Computed values

At the r2SCAN on r2SCAN+rVV10 geometries level, an unsupported (010) nanosheet comprising 6 cationic layers of orthorhombic Pca21-HfO<sub>2</sub> (polar axis c, 2×1 cell, bare, doped with 2 Gd for Hf and 1 O vacancy per 53 Å² cell, dopants in the second cation layer at the face with the higher vacuum level before doping) (remark: not checked against measurements) shows a dopant solution energy (bixbyite Gd<sub>2</sub>O<sub>3</sub> consumed, monoclinic HfO<sub>2</sub> formed) of -0.357 eV per Gd and a change with doping in E<sub>vac</sub>(high) − E<sub>vac</sub>(low), with high and low denoting the faces as ranked before doping of -0.47 eV.